Calculated properties

compound, symmetry, functional, remark, computed in-gap extent of unoccupied surface states below the bulk CBM [eV], computed extent of occupied surface states into the band gap [eV], computed portion of the bandgap spanned by surface states [eV]
CuTaS3, Pnma, a search for surface states (r2SCAN+rVV10), -, 0.00, 0.02, 0.02
Ba3 La4 O9, No. 146, a search for surface states (r2SCAN), may differ on a face or cut of like energy; a learned potential puts a cut that couldn't be used 0.19 J/m² lower, 1.00, 0.03, 1.03
Ba1 Cl2 O6, No. 43, a search for surface states (r2SCAN), may differ on a face or cut of like energy, 0.13, 0.11, 0.24
Al2 Si1 Te1, No. 122, a search for surface states (r2SCAN+rVV10), may differ on a face or cut of like energy, 0.38, 0.01, 0.39
As1 Cu1 Ga2 S2, No. 119, a search for surface states (r2SCAN), -, 0.00, 0.00, 0.00
Ba4Lu6O13, Iba2, a search for surface states (r2SCAN), may differ on a face or cut of like energy, 0.13, 0.00, 0.13
thoreaulite (SnTa2O6), -, a search for surface states (r2SCAN), -, 0.00, 0.00, 0.00
ordered MgTe0.75S0.25, No. 215, a search for surface states (r2SCAN+rVV10), -, 0.00, 0.14, 0.14
ordered CdSn0.5Si0.5P2, No. 82, a search for surface states (r2SCAN), may differ on a face or cut of like energy, 0.49, 0.00, 0.49
Mg1 O3 Zr1, No. 161, a search for surface states (r2SCAN), may differ on a face or cut of like energy, 0.21, 0.58, 0.79
Ba1 La2 O4, No. 62, a search for surface states (r2SCAN), -, 0.22, 0.17, 0.38
B4 Mg1, No. 62, a search for surface states (r2SCAN), may differ on a face or cut of like energy, 0.36, 0.00, 0.36
Cd2 Ge1 O4, No. 62, a search for surface states (r2SCAN), -, 0.01, 0.05, 0.06
IrSbS, Pca21, a search for surface states (r2SCAN), -, 0.11, 0.33, 0.44
In1 O3 Y1, No. 62, a search for surface states (r2SCAN), may differ on a face or cut of like energy, 0.37, 0.43, 0.81
N3 V1 Zn2, No. 36, a search for surface states (r2SCAN), -, 0.00, 0.05, 0.05